r²SCAN gives tetragonal CaPd$_{2}$Ge$_{2}$ [No. 139] a superconducting T$_{c}$ for a Coulomb pseudopotential of 0.10 of 2.5 K and a superconducting T$_{c}$ for a Coulomb pseudopotential of 0.16 of 1.0 K.

PBEsol+SOC predicts that rhombohedral Sc$_{4}$RhIr$_{2}$ [No. 166] has a superconducting T$_{c}$ for a Coulomb pseudopotential of 0.10 of 0.00 K and a superconducting T$_{c}$ for a Coulomb pseudopotential of 0.16 of 0.00 K.